Calculated properties

1. tetragonal Y2NiZn7 (P-4m2): DFT-r2SCAN lattice constant a 4.077 angstrom, c-axis lattice parameter 10.36 angstrom
2. orthorhombic PbCd3Se2S2 (Pmm2): DFT-HSE06 lattice constant a 4.369 angstrom, b 4.307 angstrom, c-axis lattice parameter 12.59 angstrom, D_calc 5.372 g/cm3, mean nearest-neighbour distance 2.629 angstrom, mean interatomic distance between sulfur and its 4 nearest neighbouring atoms 2.641 angstrom
3. ZrNiCuAl (P-3m1), neutral Zr-on-Cu antisite, 32-atom cell: DFT-PBEsol electronic density of states near the Fermi level (within about 0.4 eV) 0.604 states/eV per atom
4. orthorhombic Mo4NiCuAl10 (Pmmm): DFT-r2SCAN electronic density of states near the Fermi level (within about 0.4 eV) 0.423 states/eV per atom
5. cubic Ta3Mn (Pm-3n): HSE12s (remark: doubtful: the cells may be in different spin or electronic states, so their differences needn't come from the stated change) electronic density of states near the Fermi level (within about 0.4 eV) 0.832 states/eV per atom
6. cubic Pd3Bi2S2 (I2_13), Sb dopant on a Bi site (Sb_Bi), 1 in 8: DFT-r2SCAN electronic density of states near the Fermi level (within about 0.4 eV) 0.256 states/eV per atom
7. W2Mo2P5As3 (Cm), neutral Mo-on-W antisite (next to 3 As and 4 P), 36-atom cell, from the pure elements: DFT-r2SCAN ΔEf -0.56 eV
8. (010)-oriented orthorhombic Sr2SiO4 surface (Fddd), 7.6 Å film: DFT-HSE06 calculated bandgap 3.57 eV